Computed values

Q: What does MACE-MPA-0 (machine-learned potential) give for Cu2Bi2ZrO4SeS (Cmcm)?
A: The formation energy is -1.4 eV per atom.

Task: estimate the TASK result for Hf1 O6 Pb2 Sr1 (F-43m).
Answer: calculated band gap 3.7 eV

Q: What does DD-RSH-CAM give for Ge1 O3 Si1 (P2/c)?
A: The calculated band gap is 5.7 eV.

Task: estimate the r2SCAN+SOC result for In1 Mn1 Rh2 (P4/mmm).
Answer: density of states within about 0.2 eV of the Fermi level 0.448 states/eV per atom, largest spin moment on one atom 4.025 μB and largest orbital moment on one atom, in size 0.013 μB

Task: estimate the M06-SX result for Cd2 Cs2 Cu2 S1 Se3 (Cm) (+1.5% uniaxial strain along [100]).
Answer: calculated smallest direct gap 3.428 eV

Task: estimate the optB88-vdW result for Hg1 Sc2 Zr1 (P4/mmm).
Answer: density of states within about 0.2 eV of the Fermi level 1.037 states/eV per atom and mean Fermi velocity 2.511 10⁵ m/s

Q: What does DFT-PBEsol give for Ag1 Ca4 N2 Sn1 (Amm2) (+2.4% uniaxial strain along [001], other dimensions held)?
A: The density of states within about 0.2 eV of the Fermi level is 0.299 states/eV per atom, the energy relative to the unstrained cell is 2.573 meV/atom and the uniaxial stress, positive in tension is 1.724 GPa.

Q: What does revTPSS give for Ag1 Sn1 (P63/mmc)?
A: The formation energy is 0.0 eV per atom.

Q: What does DFT-PBEsol give for B2 Dy1 Fe3 (P6/mmm) (+4.5% shear strain between [11-20] and [0001])?
A: The density of states within about 0.2 eV of the Fermi level is 1.441 states/eV per atom, the spin polarisation near the Fermi level is -61.28 %, the largest spin moment on one atom is 4.788 μB, the energy relative to the unstrained cell is 9.727 meV/atom and the shear stress is 6.478 GPa.

Q: What does DFT-PBEsol give for Cs3 O4 Ta1 (I-42m)?
A: The formation energy is -2.3 eV per atom.

Q: What does DFT-PBEsol give for Ag2 Ca3 Ga1 (P4/mmm) (-1% biaxial strain in the (100) plane)?
A: The volume is 24 Å³ per atom.

Q: What does DFT (LDA) give for MoTiGaC (P-3m1) (remark: doubtful: it includes the strain energy of another functional's geometry)?
A: The formation energy is -0.5 eV per atom.

Task: estimate the PET-OMAD-S (machine-learned potential) result for Ir1 Sn1 (Cmcm).
Answer: energy relative to the Cmcm structure 0.00 meV/atom

Task: estimate the PET-OMat-S (machine-learned potential) result for Cl6 Cu2 In1 Tl1 (R-3) (-2.25% uniaxial strain along [11-20]).
Answer: energy relative to the unstrained cell 0.591 meV/atom and uniaxial stress, positive in tension -0.359 GPa

Q: What does DFT-r2SCAN give for S3 Sc2 (Fddd) (at 0.5 GPa)?
A: The hole mass (harmonic mean over directions) is 0.478 m_e.

Task: estimate the r2SCAN+rVV10 result for Se4 Sn3 (P21/c).
Answer: density of states within about 0.4 eV of the Fermi level 0.276 states/eV per atom

Task: estimate the DFT-PBEsol result for In2 Pd3 Sc1 (P4/mmm) (remark: without LO-TO splitting).
Answer: highest zone-center phonon frequency 246 cm⁻¹

Q: What does PBEsol+DMFT give for B2 Hf1 Nb1 (Amm2)?
A: The calculated band gap is 0.0 eV.

Task: estimate the r2SCAN+SOC result for Co2 O1 (Pnnm) (on the lattice of Co2N).
Answer: density of states within about 0.4 eV of the Fermi level 0.741 states/eV per atom, largest spin moment on one atom 1.969 μB and largest orbital moment on one atom, in size 0.072 μB

Q: What does DFT-HSE06 give for AlAsO4 (C2)?
A: The energy relative to the C2221 order is 188.9 meV/atom.

Q: What does DFT-r2SCAN give for Al5 Co1 Nb1 Ru5 (I-4m2) (at 3 GPa)?
A: The lattice constant a is 4.219 Å, the lattice constant c is 17.86 Å, the density is 8.275 g/cm³, the mean distance to the nearest neighbour is 2.564 Å, the shortest distance from Al to its first shell of neighbours is 2.538 Å and the longest distance from Al to its first shell of neighbours is 3.053 Å.

Task: estimate the DFT-r2SCAN result for Hf2NbSi2Ge (Cmmm) (on the lattice of Hf2VSi2Ge).
Answer: mean distance to the nearest neighbour 2.624 Å and mean distance from the Nb site to its 12 nearest neighbours 2.834 Å

Task: estimate the PET-OMat-S (machine-learned potential) result for Co3 Hf2 Si4 (P-3m1).
Answer: formation energy -0.4 eV per atom

Q: What does rVV10 give for S2 Se2 Sn1 Zr1 (C2/m)?
A: The volume is 25 Å³ per atom.

Task: estimate the DFT-HSE06 result for B1 Ca1 Pt3 (P4mm).
Answer: volume 16 Å³ per atom

Task: estimate the DFT-r2SCAN result for Ge3 Y1 (Cmcm) (-1% biaxial strain in the (100) plane).
Answer: longest distance from Y to its first shell of neighbours 3.244 Å and strain normal to the (100) plane 0.730 %

Task: estimate the PBEsol+SOC result for TiNi7 (P-6m2) (on the lattice of VNi7) (remark: doubtful).
Answer: density of states within about 0.2 eV of the Fermi level 1.510 states/eV per atom

Task: estimate the MACE-MPA-0 (machine-learned potential) result for Co1 Cu8 Mn1 Pd2 (I4mm).
Answer: lowest optical phonon at the zone centre (negative if imaginary) 83.90 cm⁻¹

Task: estimate the DFT-PBEsol result for O3 Sn1 Zn1 (Amm2) (remark: without LO-TO splitting).
Answer: highest zone-center phonon frequency 717 cm⁻¹

Task: estimate the optPBE-vdW result for LaFe2Si (P63/mmc).
Answer: density of states within about 0.2 eV of the Fermi level 0.649 states/eV per atom, spin polarisation near the Fermi level 5.70 % and largest spin moment on one atom 1.375 μB

Task: estimate the DFT-r2SCAN result for Cu1 Ga1 Se4 Si1 (Aem2) (remark: doubtful).
Answer: hole mass (harmonic mean over directions) 0.824 m_e

Task: estimate the DFT-PBEsol result for Ca1 Se2 Y1 (P63/mmc).
Answer: bulk modulus 66 GPa